Simulation summary

compound; space group; theory; energy to sulfide it with H2S [eV per H₂S]
geikielite (MgTiO3); R-3; DFT-HSE06; 0.37
In6Ba11O3; I4/mcm, no. 140; r2SCAN+rVV10; -1.44